Computed values

According to DFT-PBEsol, NaLi5CdBr8 (space group Immm) has a theoretical density of 3.964 g/cm^3, an average nearest-neighbor distance of 2.731 Å, a lattice parameter a of 7.771 Å, a b lattice parameter of 7.883 Å, a c-axis lattice parameter of 11.07 Å and a mean bond length at the Na site for 6-fold coordination of 2.851 Å. According to DFT-PBE, Zr₃TiGaAl₃ (space group Pm, monoclinic) has a theoretical density of 5.307 g/cm^3, an average nearest-neighbor distance of 2.896 Å, a lattice parameter a of 5.992 Å, a b lattice parameter of 3.004 Å, a c-axis lattice parameter of 8.208 Å and an angle between the a and c axes of the conventional cell of 90.01 deg. At the DFT-PBEsol level, Y₄S₃O₃ (space group Pnc2, orthorhombic) shows a theoretical density of 4.088 g/cm^3, an average nearest-neighbor distance of 2.301 Å, a lattice parameter a of 7.132 Å, a b lattice parameter of 9.096 Å, a c-axis lattice parameter of 6.260 Å and a mean bond length at the O site for 4-fold coordination of 2.423 Å. According to rev-vdW-DF2, Mo₄S₃Se₅ (space group Pm, monoclinic) has a theoretical density of 6.192 g/cm^3, an average nearest-neighbor distance of 2.462 Å, a lattice parameter a of 5.627 Å, a b lattice parameter of 3.251 Å, a c-axis lattice parameter of 12.82 Å and an angle between the a and c axes of the conventional cell of 90.46 deg. At the DFT-PBEsol level, HfZrSn2O8 (space group P-1) shows a theoretical density of 7.095 g/cm^3, an average nearest-neighbor distance of 2.065 Å, a lattice parameter a of 4.800 Å, a b lattice parameter of 5.769 Å, a c-axis lattice parameter of 5.792 Å and a mean bond length at the Zr site for 6-fold coordination of 2.093 Å. At the DFT-PBE level, CsNaF3 (space group Pm-3m) shows a theoretical density of 3.690 g/cm^3, an average nearest-neighbor distance of 2.477 Å, a lattice parameter a of 4.576 Å and a mean bond length at the Na site for 4-fold coordination of 2.288 Å. According to DFT-PBE, SnSiGe₂ (space group P-4m2, tetragonal) has a theoretical density of 4.728 g/cm^3, an average nearest-neighbor distance of 2.514 Å, a mean bond length at the Si site for 4-fold coordination of 2.472 Å and a mean bond length at the Sn site for 4-fold coordination of 2.642 Å. At the DFT-r2SCAN level, HfPbGeSiO₈ (space group P-1, triclinic) shows a theoretical density of 7.865 g/cm^3, an average nearest-neighbor distance of 1.868 Å, a lattice parameter a of 4.645 Å, a b lattice parameter of 5.514 Å, a c-axis lattice parameter of 5.516 Å and a mean bond length at the Hf site for 6-fold coordination of 2.058 Å.